DFT results

DFT (PBEsol) predicts that rhombohedral ordered InP$_{0.5}$Sb$_{0.5}$ in R3m, no. 160 has an average DOS within approximately ±0.2 eV of the Fermi level of 0.055 states/eV per atom. DFT (PBEsol) gives Al4PAs2Sb in P3m1 a ρ of 3.586 g/cm3, a mean NN distance of 2.457 Å, a lattice parameter a of 4.053 Å, a c-axis length of 13.36 Å and a mean Al-site bond distance (CN = 4) of 2.492 Å. r2SCAN meta-GGA gives rhombohedral intermetallic Sr$_{2}$Hg$_{4}$TlIn in R$\bar{3}$m, no. 166 an average DOS within approximately ±0.2 eV of the Fermi level of 0.460 states/eV per atom. DFT-LDA gives NbVW2S4Se4 in P-6m2 (remark: doubtful) a formation energy from the elements of -0.9 eV atom⁻¹. WC gives tetragonal WVO$_{4}$ (tungsten vanadium oxide) in I$\bar{4}$m2, no. 119 a magnetic moment of 0.4 Bohr magnetons per atom. PBE+D3+SOC predicts that Ga4As3P in Cm (-3% biaxial strain in the (001) plane) has an orientationally averaged effective hole mass (harmonic average) of 0.152 mₑ. DFT (PBE) predicts that orthorhombic ordered Ta$_{0.5}$Nb$_{0.5}$N in Imm2, no. 44 has an average electron effective mass of 0.47 mₑ. TPSS gives trigonal ordered Ge$_{0.25}$Si$_{0.75}$O$_{2}$ in P312, no. 149 (P312 chemical order, 38% hetero-pairs) (remark: doubtful: it includes the strain energy of another functional's geometry) a formation energy from the elements of -2.6 eV atom⁻¹.